First-principles data

With HISS, we obtain for orthorhombic niobium titanium vanadium oxide Nb2TiVO8 (space group Cmmm) (remark: doubtful) a theoretical band gap of 0.94 eV.
Calculations on cubic rhenium ruthenium antimonide ReRu2Sb (space group Fm-3m) (in the unit cell of MnRu2Sb) with PBEsol yield a density of states within about 0.2 eV of the Fermi level of 1.472 states/eV per atom, a mean Fermi velocity of 2.551 10⁵ m/s, a spin polarisation near the Fermi level of 33.69 %, an elastic constant C11 of 81.05 GPa, an elastic constant C12 of 421.2 GPa and an elastic constant C44 of 95.08 GPa.
Calculations on GdNbO4 (space group C2/c) (+1% biaxial strain in the (001) plane) with PBEsol+U+SOC yield a net moment of 1.16 μB per atom.
With PBEsol, we obtain for hexagonal CsCdCO3F (space group P-6m2) a bulk modulus of 60 GPa.
With r²SCAN, we obtain for tetragonal Cs2GeCl2At2 (space group I4/mmm) (in the unit cell of Cs2SnCl2At2) an elastic constant C13 of 1.64 GPa, an elastic constant C33 of 11.39 GPa, an elastic constant C44 of 2.50 GPa and a Poisson's ratio (Hill average) of 0.237.
Calculations on trigonal In3Al3Sb2As4 (space group P3m1) with HSE06 (remark: doubtful: it includes the strain energy of another functional's geometry) yield an energy of formation of -0.38 eV per atom.
With r2SCAN+D3(BJ), we obtain for monoclinic C2H6Se6 (space group P21/c) a shortest distance from C to its first shell of neighbours of 1.450 Å and a longest distance from C to its first shell of neighbours of 1.450 Å.
With mBEEF, we obtain for tetragonal rubidium vanadium bromide Rb2VBr5 (space group I4mm) (under uniaxial strain of -2.4% in the [001] direction, other dimensions fixed) a net moment of 0.25 μB per atom.